Computed values

According to PBE0-D3(BJ)/SMD//B3LYP-D4, the rupture of the B–O bond of B(OH)2-OSi(OH)3 (a molecular model of borosilicate glass) by the HF2⁻ anion in water (no further explicit waters, etchant at 1 mol/L, associative path) (remark: this method missed its lab check; with so few waters the separated reactants lie too high, so the etchant seems too reactive) has a complexation free energy at 25 °C (reactant complex minus separated reactants) of -12.6 kJ mol⁻¹, a G(TS1) − G(separated reactants) for B–F bond formation with H transfer at 25 °C of 23.9 kJ mol⁻¹, a Gibbs free energy of the intermediate (adduct) relative to the separated reactants at 25 °C of -10.3 kJ mol⁻¹, a G(TS2) − G(separated reactants) for B–O bond breaking with H transfer at 25 °C of 47.8 kJ mol⁻¹ and a relative free energy of the product complex (PC) at 25 °C, with the sum of the isolated reactants set to zero of -25.2 kJ mol⁻¹.

According to PBE0-D3(BJ)/SMD//B3LYP-D4, the aqueous cleavage of the Si-Ge bond of Si(OH)2-Ge on an edge of a ten-atom cage cut from silicon and capped with H, as on a (100) face, with Si elsewhere (a cluster model of SiGe) by HF (3 further explicit waters, etchant at 1 mol/L, associative path) (remark: this method missed its lab check) has a complexation free energy at 25 °C (reactant complex minus separated reactants) of 13.2 kJ mol⁻¹, a G(TS1) − G(separated reactants) for Si–F bond formation with H transfer at 25 °C of 53.4 kJ mol⁻¹, a Gibbs free energy of the first intermediate (adduct) relative to the separated reactants at 25 °C of 45.4 kJ mol⁻¹, a Gibbs free energy of the second intermediate (bond cleaved, new group on the central atom) relative to the separated reactants at 25 °C of 30.0 kJ mol⁻¹, a G(TS3, 2 H transfers) − ΣG(isolated reactants) at 25 °C of 36.5 kJ mol⁻¹ and a relative free energy of the product complex (PC) at 25 °C, with the sum of the isolated reactants set to zero of -57.3 kJ mol⁻¹.

According to ωB97M-V/SMD//B3LYP-D4, the aqueous reaction between the OH⁻ anion and Si(OH)3-F that breaks the Si–F bond (2 further explicit waters, etchant at 1 mol/L, associative path) (remark: this method missed its lab check) has a complexation free energy at 25 °C (reactant complex minus separated reactants) of -34.0 kJ mol⁻¹, a G(TS1) − G(separated reactants) for Si–O bond formation with H transfer at 25 °C of 15.9 kJ mol⁻¹, a Gibbs free energy of the intermediate (adduct) relative to the separated reactants at 25 °C of -34.1 kJ mol⁻¹, a G(TS2) − G(separated reactants) for the Si–F bond-breaking step at 25 °C of -28.9 kJ mol⁻¹ and a relative free energy of the product complex (PC) at 25 °C, with the sum of the isolated reactants set to zero of -48.9 kJ mol⁻¹.

At the ωB97M-V/C-PCM//B3LYP-D4 level, the aqueous cleavage of the Si-O bond of Si(CH3)3-OSi(OH)3 (a cluster model of a silylated oxide or low-k film) by water (helped by H3PO4) (3 further explicit waters, etchant at 1 mol/L, direct path with no adduct) (remark: this method missed its lab check) shows a complexation free energy at 25 °C (reactant complex minus separated reactants) of 24.2 kJ mol⁻¹.